DFT results

crystal	symmetry	case	functional	remark	net magnetization [μB per atom]
TiNb3Co8	P-4m2	-1.5% equibiaxial strain in (001)	PBE+rVV10L	-	0.19
Gd2S2Te	I4/mmm	at 2 GPa	PBEsol	-	2.80
Fe2CoNi	P2/m	under uniaxial strain of -1% in the [010] direction	LDA	-	1.93
C14 Laves phase TiFe2	-	-	LAK	doubtful	1.13